{"compound": "In3Ti4", "system": "thin (0001)-oriented layer, about 12 Å thick ({0001} on the underlying hexagonal axes)", "method": "HISS", "work function Φ [eV]": 4.26}
{"compound": "Pt3Sb2(110) surface", "space_group": "Ibam", "system": "11.1 Å film", "method": "rev-vdW-DF2", "work function Φ [eV]": 4.66}
{"compound": "MoNbTaP3(010) surface", "space_group": "Cm", "system": "4.9 Å film", "method": "PBEsol", "work function Φ [eV]": 4.39}
{"compound": "Pt2CuIn", "space_group": "I4/mmm", "system": "(100) surface, 6.0 Å film", "method": "HSE12s", "remark": "doubtful: the k-mesh, or the interpolation on it, may be too coarse", "work function Φ [eV]": 4.74}
{"compound": "PbPd2Sc(110) surface", "space_group": "Fm-3m", "system": "9.3 Å film", "method": "r²SCAN+rVV10", "work function Φ [eV]": 4.09}
{"compound": "Al5Ti4(110) surface", "space_group": "I4/mmm", "system": "12.2 Å film", "method": "PBEsol", "work function Φ [eV]": 4.44}
{"compound": "Ru3V(111) surface", "space_group": "Pm-3m", "system": "13.0 Å film", "method": "r²SCAN", "work function Φ [eV]": 4.76}
{"compound": "In4CuY5(110) surface", "space_group": "P4/mmm", "system": "4.9 Å film", "method": "r²SCAN", "work function Φ [eV]": 3.18}
{"compound": "TiTaW2", "space_group": "F-43m", "system": "(110) surface, 9.0 Å film", "method": "N12", "work function Φ [eV]": 4.39}
{"compound": "SnScSr(100) surface", "space_group": "P4/nmm", "system": "4.8 Å film", "method": "HSE06", "work function Φ [eV]": 2.72}
{"compound": "AlPt2Y3Mg3(10-10) surface", "space_group": "P-62m", "system": "19.3 Å film", "method": "rVV10", "work function Φ [eV]": 3.46}
{"compound": "Mg4CuZn", "space_group": "I422", "system": "(100) surface, 16.4 Å film", "method": "PBEsol", "work function Φ [eV]": 3.52}
{"compound": "CdPb5S6(010) surface", "space_group": "C2/m", "system": "6.2 Å film", "method": "BEEF-vdW", "remark": "doubtful", "work function Φ [eV]": 4.51}
{"compound": "AgRhTi4(110) surface", "space_group": "P4/mmm", "system": "6.4 Å film", "method": "PBEsol", "work function Φ [eV]": 4.06}
{"compound": "MnV2Ti2(110) surface", "space_group": "I4/mmm", "system": "8.5 Å film", "method": "optB86b-vdW", "work function Φ [eV]": 4.76}
{"compound": "InRuLa3", "system": "thin (10-10)-oriented layer, about 13 Å thick (on the ordered crystal's own axes), with Lu for the outermost La", "method": "SOGGA", "work function Φ [eV]": 3.13}
{"compound": "In2Hf6N(0001) surface", "space_group": "P-3m1", "system": "5.1 Å film", "method": "HSE06", "work function Φ [eV]": 4.38}
{"compound": "CoScC2", "system": "thin (100)-oriented layer, about 12 Å thick, with Fe for the outermost Co", "method": "r²SCAN", "remark": "doubtful", "work function Φ [eV]": 3.75}
{"compound": "Cu7Au3(100) surface", "space_group": "C2/m", "system": "6.6 Å film", "method": "PBEsol", "work function Φ [eV]": 4.75}
{"compound": "Al2PdPtBa(110) surface", "space_group": "Cmme", "system": "6.7 Å film", "method": "v2-sregTM", "work function Φ [eV]": 3.36}
{"compound": "ZnZr2Y(110) surface", "space_group": "P4mm", "system": "9.3 Å film", "method": "BEEF-vdW", "work function Φ [eV]": 3.57}
{"compound": "Au4BaAs2", "system": "thin (100)-oriented layer, about 12 Å thick (on the ordered crystal's own axes)", "method": "rev-vdW-DF2", "work function Φ [eV]": 3.94}
{"compound": "2H-Au(11-20) surface", "system": "5.7 Å film", "method": "PBEsol", "work function Φ [eV]": 5.19, "lab value": "Au (phase not stated): work function 5.1 eV (measured in UHV)"}
{"compound": "InNbZr2(110) surface", "space_group": "P4/mmm", "system": "7.5 Å film", "method": "HSE12s+SOC", "work function Φ [eV]": 4.27}